Calculated properties

- a-Si3N4 with an areal density of 4.3 per nm² for NH2 and 4.3 per nm² for NH, reaction nPrCOOH → C4H7O2* + H* (by O-H scission, opening one of the surface's Si-N bonds; nPrCOOH = butanoic acid), 1.16 nm² cell: HSE06-D3(BJ)//r2SCAN+rVV10 (remark: not checked against measurements; its edge-sharing tetrahedra may be unusually reactive; one patch of a glass that a learned potential made; the slab has a lower form) energy change of reaction from isolated reactants to adsorbed products -1.12 eV
- Si(100)-(2×1):F with one F on each dimer atom, etch step (*Si)2GeF2 → the surface without it + GeF2(g) (GeF2 leaving; once the site has reacted with 1 F2; Ge in place of the reacting Si atom), 1.18 nm² cell: RPBE//r2SCAN+rVV10 (remark: not checked against measurements) E_rxn to the adsorbed product state 1.26 eV
- elementary step TiF2* + H* → TiF* + HF* on C49-phase TiSi2(021) with Si termination (axis order a < c < b): rev-vdW-DF2 (remark: this method puts whole depositions too far uphill; the surface itself rearranges) energy of reaction with all species adsorbed separately 1.49 eV
- methylated amorphous SiO2 (a model of SiOCH), with 2.8 Si-CH3 and 1.4 OH per nm², reaction iPrOH → OiPr* + H* (by O-H scission, opening one of the surface's Si-O bonds; iPrOH = isopropanol), 1.45 nm² cell: rev-vdW-DF2//r2SCAN+rVV10 (remark: not checked against measurements; one patch of a glass that a learned potential made; the slab may have a lower form) energy change of reaction from isolated reactants to adsorbed products -0.10 eV
- amorphous Ta2O5 film surface with an areal OH density of 4.7/nm², reaction Ru(tmm)(CO)3 → Ru(tmm)(CO)2* + CO (Ru(tmm)(CO)3 = tricarbonyl(trimethylenemethane)ruthenium) at a full inhibitor layer of acetylacetone (enol) (bound by Hacac + OH* → C5H7O2* + H2O; 3.1 per nm²), 1.27 nm² cell: ωB97M-V//r2SCAN+rVV10 (remark: not checked against measurements; one patch of a glass that a learned potential made; the slab has a lower form) energy change of reaction from isolated reactants to adsorbed products 0.49 eV, overall energy change of reaction from isolated reactants to isolated products 0.55 eV
- amorphous TiO2 film surface with an areal OH density of 4.1/nm², reaction O-[C6H11]* + MoCl5 → O-MoCl4* + [C6H11]Cl at a full inhibitor layer of 3-hexyne (bound by hexyne + H* → C6H11*; 2.7 per nm²), less one molecule per cell,, 1.46 nm² cell: HSE06-D3(BJ)//r2SCAN+rVV10 (remark: not checked against measurements; one patch of a glass that a learned potential made; the separated products may be too high) overall energy change of reaction from isolated reactants to isolated products -0.77 eV
- the reaction SiH3* → SiH2* + H* on Ni/Si-terminated NiSi(010) (axes b < a < c): RPBE//rev-vdW-DF2 (remark: not checked against measurements; a pose with a barely broken bond is lower) energy of reaction with all species adsorbed separately -0.66 eV
- otherwise hydrogen-terminated 4H-SiC(0001) surface with steps one bilayer high, reaction H(g) + CH3* → CH4(g) (abstraction by a radical) at a surface C atom at a step's edge, a neighbouring C bears H, 2.62 nm² cell: rev-vdW-DF2//r2SCAN+rVV10 (remark: not checked against measurements) reaction energy after desorption of the gaseous product, relative to the separated reactants -1.43 eV
- NH3* + O* → NH2* + OH* over Mo(110) at an O precoverage of 10.7 per nm², 1.12 nm² cell: r2SCAN+rVV10//rev-vdW-DF2 (remark: not checked against measurements; the layer has a lower arrangement that the search missed) energy of reaction with all species adsorbed separately 0.13 eV
- loss of one H atom from adsorbed CH3NH2 to the surface, forming CH2NH2* and H*, on Si-terminated TaSi2(10-12): rev-vdW-DF2 (remark: not checked against measurements) energy of reaction with all species adsorbed separately -0.29 eV
- elementary step cyclo[C(C(CH)(CH2))CH(O)CHC(C)CHCH]* -> cyclo[C(C(C)(CH2))CH(O)CHC(C)CHCH]* + H* on the Ru(0001) surface: optB88-vdW//rev-vdW-DF2 (remark: not checked against measurements) energy of reaction with all species adsorbed separately -0.21 eV
- elementary step Mo(HF)NF3* → MoNF3* + HF* on the Mo/N termination of β-Mo2N(001): rev-vdW-DF2 (remark: this method puts whole depositions too far uphill) energy of reaction with all species adsorbed separately -0.06 eV
- clean Cu(111), reaction Hf(NMe2)4 → C8H23HfN4* + H* (by C-H scission; Hf(NMe2)4 = tetrakis(dimethylamido)hafnium) at a full inhibitor layer of acetic acid (bound by AcOH → C2H3O2* + ½ H2; 6.7 per nm²), less one molecule per cell,, 1.48 nm² cell: optB88-vdW//r2SCAN+rVV10 (remark: not checked against measurements; a product has no bond to the surface, and might desorb) energy change of reaction from isolated reactants to adsorbed products -0.01 eV
- reaction Rh(CH3NC(CH2)NCH3)* → Rh* + CH3NC(CH2)NCH3* on Si-terminated MnP-type RhSi(011) (axes b < a < c): rev-vdW-DF2 (remark: this method puts whole depositions too far uphill) energy of reaction with all species adsorbed separately 0.74 eV
- Ru(C2H5)Cl3(ads) → RuCl3(ads) + C2H5(ads) on RuAl(100) with Al termination: rev-vdW-DF2 (remark: this method puts whole depositions too far uphill; a bond is so stretched that an adsorbate may be little more than its pieces) energy of reaction with all species adsorbed separately 0.41 eV
- amorphous HfO2 with 6.7 OH per nm², reaction O-H* + MoO2Cl2 → O-MoO2Cl* + HCl at a full inhibitor layer of aniline (bound by aniline + OH* → C6H6N* + H2O; 4.2 per nm²), less one molecule per cell,, 1.19 nm² cell: HSE06-D3(BJ)//r2SCAN+rVV10 (remark: not checked against measurements; one patch of a glass that a learned potential made) overall energy change of reaction from isolated reactants to isolated products -0.64 eV
- Ir(CH2CHCH2)3* dissociation to Ir(CH2CHCH2)2(CH2CHCH)* + H* at the (111) surface of iridium: RPBE//rev-vdW-DF2 (remark: this method puts whole depositions too far uphill) energy of reaction with all species adsorbed separately -1.51 eV
- SiCl2* dissociation to SiCl* + Cl* at the (211) surface of rhodium: optB88-vdW//rev-vdW-DF2 (remark: not checked against measurements) energy of reaction with all species adsorbed separately -1.19 eV
- bare W(110), reaction MoCl5 → MoCl4* + Cl* at a full inhibitor layer of trichloro(propyl)silane (bound by Si(nPr)Cl3 → SiC3H7* + 3 Cl*; 1.3 per nm²), 1.48 nm² cell: optB88-vdW//r2SCAN+rVV10 (remark: not checked against measurements; other bonds change too; the inhibitors move aside, over an unknown barrier) energy change of reaction from isolated reactants to adsorbed products -5.15 eV
- amorphous Al2O3 film surface with an areal OH density of 7.2/nm², reaction nPrCOOH → C4H7O2* + H* (by O-H scission; nPrCOOH = butanoic acid), 1.11 nm² cell: ωB97M-V//r2SCAN+rVV10 (remark: not checked against measurements; one patch of a glass that a learned potential made; the slab has a lower form) reaction energy before product desorption, relative to the separated reactants, with the surface annealed -1.56 eV
- reaction CpH* → (Cp)* + H* on Al/Ni-terminated NiAl(110) precovered with 6.4 Al(CH3) per nm², 0.94 nm² cell: RPBE//rev-vdW-DF2 (remark: not checked against measurements) energy of reaction with all species adsorbed separately 1.35 eV
- elementary step Al(CH3)2ClI* + * → Al(CH3)2Cl* + I* on θ-CuAl2(001) with Al termination: RPBE//rev-vdW-DF2 (remark: this method puts whole depositions too far uphill) energy of reaction with all species adsorbed separately -0.02 eV
- dissociation of adsorbed CH3NH into adsorbed CH2NH and adsorbed H on the Ru/Si-terminated (110) surface of CsCl-type RuSi: optB88-vdW//rev-vdW-DF2 (remark: not checked against measurements) energy of reaction with all species adsorbed separately 0.49 eV
- 2×1 reconstruction of the clean Si(001) surface, reaction GeH4(g) → GeH3* + H* (dissociative adsorption) at neighbouring atoms of two dimers in one row (bare Ge and bare Ge), 2.36 nm² cell: r2SCAN+rVV10 (remark: not checked against measurements; a state with two lone dangling bonds may have a lower, spin-polarized form) reaction energy from separated reactants to product -1.66 eV
- transfer of one hydrogen atom from adsorbed AlH(N(CH3)3) to the Al/Co-terminated CoAl(110) surface (leaving adsorbed Al(N(CH3)3)): RPBE//rev-vdW-DF2 (remark: this method puts whole depositions too far uphill) energy of reaction with all species adsorbed separately -0.27 eV
- amorphous Na2Si2O5, reaction Na-O + H2O → Na-OH + H-O of one molecule with one Na-O bond, at one 2.2 Å bond picked as typical, with the attacked Na bonded to 6 O, and the leaving O to 1 Si and 3 Na at angles of 93°, 103° and 124° to the bond: r2SCAN on r2SCAN+rVV10 geometries (remark: the same calculation in r2SCAN+rVV10 missed its lab check on reaction energies; a learned potential made the glass; other bonds change too; the search is unsure in glasses with a metal; the attacked bond doesn't fully break) energy of reaction from the separated gas molecule and glass, negative when energetically favored 0.22 eV
- a-HfSiO4, reaction Hf-O + H2O → Hf-OH + H-O of one molecule with one Hf-O bond, at one 1.98 Å bond picked as typical, with the attacked Hf bonded to 6 O, and the leaving O to 1 Si and 1 Hf at an angle of 134° to the bond: r2SCAN on r2SCAN+rVV10 geometries (remark: the same calculation in r2SCAN+rVV10 missed its lab check on reaction energies; a learned potential made the glass; other bonds change too; the search is unsure in glasses with a metal; the attacked bond doesn't fully break) energy of reaction from the separated gas molecule and glass, negative when energetically favored 0.21 eV
- Hf(NH2)Cl4(a) → HfCl4(a) + NH2(a), HfN(100), Hf/N termination: rev-vdW-DF2 (remark: this method puts whole depositions too far uphill; the program warned about an electronic state) energy of reaction with all species adsorbed separately 0.20 eV
- CH2OH(ads) → CH2(ads) + OH(ads) on NiSi2(111) with Si termination: RPBE//rev-vdW-DF2 (remark: not checked against measurements) energy of reaction with all species adsorbed separately -0.77 eV
- the reaction Ta(CH3)3Cl2* + AlI2* → Ta(CH3)3Cl* + AlClI2* on Al-terminated Al3Ta(110): rev-vdW-DF2 (remark: this method puts whole depositions too far uphill; an adsorbed state has a lower form, perhaps behind a barrier) energy of reaction with all species adsorbed separately -2.22 eV
- Ti(C6H6)(NH2)(a) → Ti(NH2)(a) + C6H6(a), TiN(100), N/Ti termination: RPBE//rev-vdW-DF2 (remark: this method puts whole depositions too far uphill) energy of reaction with all species adsorbed separately 1.61 eV
- reaction cyclo[CH2CH2CHCHCH]* → CpH* + H* on Al-terminated γ-TiAl(110): rev-vdW-DF2 (remark: not checked against measurements) energy of reaction with all species adsorbed separately 0.00 eV